DFT results

ordered Ga0.2Al0.8Sb (space group R3m)
functional: r²SCAN
unit-cell parameter a: 4.363 Å
cell parameter along the c axis: 53.41 Å
theoretical density: 4.450 g/cm3
avg. NN distance r_NN: 2.669 Å
closest atom–atom distance: 2.658 Å

In2Ga2P3As (space group R3m), neutral Ga vacancy (next to 4 P), 32-atom cell, from the pure elements
functional: PET-OMat-S (machine-learned potential)
formation energy: 3.69 eV

LuNaO2(001) slab (space group I4_1/amd), 7.5-Å-thick slab
functional: PBE
calculated lowest direct band-gap energy E_dir: 2.851 eV

CuAu-ordered InGaP2 (space group P-4m2), neutral In vacancy, 32-atom cell
functional: PBEsol
remark: doubtful: the moment doesn't fit the electron count, so bands are partly filled on this k-mesh
net spin magnetisation per cell: 0.789 Bohr magnetons
largest atomic spin magnetic moment: 0.147 Bohr magnetons